Computed values

r2SCAN+rVV10 predicts that a TiC(001)/P4mm-PbZr$_{0.5}$Ti$_{0.5}$O$_{3}$(001)/TiC(001) capacitor under short-circuit boundary conditions (16 cation planes thick, ending in (Zr,Ti)O2 below and PbO above, ordered alloy, rock-salt TiC strained to fit the film, abrupt single-domain model, polarized away from the top interface, at the interface that the polarization points toward) (remark: not checked against measurements; the electrode is strained by up to 7.7%) has a 2D density of Ti(film)···C(electrode) close contacts of 3.1 per nm², a minimum distance between Ti in the film and C in the electrode of 2.00 Å, an average length of interfacial contacts between Ti atoms of the film and C atoms of the electrode of 2.00 Å, a 2D density of Zr(film)···C(electrode) close contacts of 3.1 per nm², a minimum distance between Zr in the film and C in the electrode of 2.18 Å and an average length of interfacial contacts between Zr atoms of the film and C atoms of the electrode of 2.18 Å.